{"formula": "lanthanum gallium selenide (LaGaSe2)", "sg": "P21", "case": "+2% (001) biaxial strain", "xc": "hybrid DFT (HSE06)", "remark": "without LO-TO splitting", "maximum zone-center phonon frequency (no LO-TO splitting) [cm⁻¹]": 224}